Computed values

SCAN+rVV10 gives Au3Ga in R3 a calculated band gap of 0.00 eV.

LDA predicts that Ni<sub>3</sub>O in P6<sub>3</sub>22 (same cell size and shape as Ni<sub>3</sub>N) has a calculated band gap of 0.00 eV.

WC gives FeIr2Zn in P4/mmm (+1% biaxial strain in the (001) plane) a calculated band gap of 0.00 eV.

HSE06 predicts that MgScNO in Pbcm has a calculated band gap of 2.73 eV.

PBEsol predicts that tetramanganese nitride in Pm-3m (+1.5% biaxial strain parallel to (110)) (remark: doubtful) has a calculated band gap of 0.00 eV.

LDA predicts that Hf2TiSiC4 in P3m1 (P3m1 order with 30% unlike pairs) has a calculated band gap of 0.56 eV.

HSE06 gives Cu<sub>3</sub>O<sub>12</sub>Si<sub>4</sub>Sr in Im-3 a calculated band gap of 4.12 eV.

TM gives S<sub>6</sub>SnTaV in P-31c a calculated band gap of 0.00 eV.

TPSS predicts that AsC<sub>2</sub>Hf<sub>4</sub>S in P-6m2 has a calculated band gap of 0.00 eV.

OFR2 gives AgAu<sub>8</sub>In<sub>2</sub> in C2/m a calculated band gap of 0.00 eV.

r²SCAN predicts that Al<sub>3</sub>Co<sub>2</sub>Cu in P4/mmm (-0.75% biaxial strain parallel to (100)) has a calculated band gap of 0.00 eV.

r2SCAN+D3(BJ) predicts that Ga<sub>5</sub>InSe<sub>3</sub>Te<sub>3</sub> in Cm (+0.5% biaxial strain parallel to (001)) has a calculated band gap of 1.31 eV.